DFT results

| Formula | Symmetry | Theory | Remark | Average electron effective mass [m_0] |
|---|---|---|---|---|
| Ba2ScNaO4 | P4/mmm | SCAN+rVV10 | - | 0.47 |
| Cs2SnF3Br | I4mm | r2SCAN | - | 0.53 |
| BrFILa | R3m | r2SCAN+D3(BJ) | doubtful | 3.56 |
| H6Na2Pd | Fm-3m | LDA | - | 0.41 |
| AsB3PSb | Cm | PBEsol | - | 0.29 |
| AuI2Li4N | Immm | PBEsol | doubtful | 0.26 |
| ordered Hg0.5Zn0.5Se0.5S0.5 | Cc | r2SCAN+D3(BJ)-ATM | - | 0.08 |
| Ba2LaO3F | P4/nmm | PBEsol | - | 0.76 |